Computed values

K4SnSiS6 [P1] was studied in r2SCAN+rVV10, where its average partial charge on potassium by Bader partitioning equals 0.83 e, its average partial charge on tin by Bader partitioning equals 1.55 e, its average partial charge on silicon by Bader partitioning equals 2.66 e and its average partial charge on sulfur by Bader partitioning equals -1.26 e.

Within r²SCAN, V2Co2GaSb [I-42d] is found to have a single-crystal elastic constant C11 of 295 GPa, a single-crystal elastic constant C12 of 113 GPa, a single-crystal elastic constant C13 of 111 GPa, a single-crystal elastic constant C33 of 289 GPa, a single-crystal elastic constant C44 of 73.2 GPa and a single-crystal elastic constant C66 of 75.4 GPa.

Hf2TiNi4Sb4 [I-42m] was studied in r²SCAN, where its single-crystal elastic constant C11 equals 222 GPa, its single-crystal elastic constant C12 equals 74.3 GPa, its single-crystal elastic constant C13 equals 71.8 GPa, its single-crystal elastic constant C33 equals 224 GPa, its single-crystal elastic constant C44 equals 66.8 GPa and its single-crystal elastic constant C66 equals 72.7 GPa.

Li2Mg6Au [P-3m1] was studied in r²SCAN, where its ε′(633 nm) equals -22 and its imaginary dielectric function ε_2(633 nm) equals 20.